First-principles data

Crystal; System; Method; Remark; S 2p binding energy minus that of sulfur substituting for oxygen in charge state 0 [eV]
alpha-quartz silica; complex of Sn at the Si position and S at the O position, charge 0, atom: S with 1 Si at 2.08 Å and 1 Sn at 2.31 Å, part of the defect; PBEsol ΔSCF on r2SCAN geometries; such values missed their lab check, which had only other elements; 0.26